At the PBEsol level, Ga_Co× in L21 Co₂MnGa (32-atom cell) shows a D(E) averaged from about 0.4 eV below to about 0.4 eV above EF of 0.679 states/eV per atom, a spin polarization near the Fermi level of 45.04 % and a maximum local spin moment of 2.607 Bohr magnetons.
At the r2SCAN+rVV10 level, Sb_Ge (site 5 of 6) in Sn₂Ge₃ (space group Cm) (16.7% Sb) (remark: doubtful) shows a D(E) averaged from about 0.4 eV below to about 0.4 eV above EF of 0.282 states/eV per atom.
According to r2SCAN, Pd₂Sb₂TeSe (space group P2₁) has a D(E) averaged from about 0.4 eV below to about 0.4 eV above EF of 0.405 states/eV per atom and a mixing enthalpy with respect to P213 PdSbSe and P213 PdSbTe of 11.99 meV per atom.
According to PBE, In_Ag (site 8 of 9) in Mg₃Ag₁₃ (space group P4mm) (1 in 26) has a D(E) averaged from about 0.4 eV below to about 0.4 eV above EF of 0.240 states/eV per atom.
According to PBEsol, Pd2TeSe3 (space group P21) has a D(E) averaged from about 0.4 eV below to about 0.4 eV above EF of 0.562 states/eV per atom.
According to revPBE+D3, In3SbBi2 (space group P3m1) has a D(E) averaged from about 0.4 eV below to about 0.4 eV above EF of 0.083 states/eV per atom.
According to optB88-vdW, Sn_In× (next to 10 In and 2 Sn) in In₅Sn (space group R32) (under +2% of biaxial strain in the (0001) plane, 24-atom cell) has a D(E) averaged from about 0.4 eV below to about 0.4 eV above EF of 0.461 states/eV per atom.
According to LDA, Zn_Cu in copper (Cu) (space group Fm3̄m) (1 in 27) (remark: doubtful) has a D(E) averaged from about 0.4 eV below to about 0.4 eV above EF of 0.268 states/eV per atom.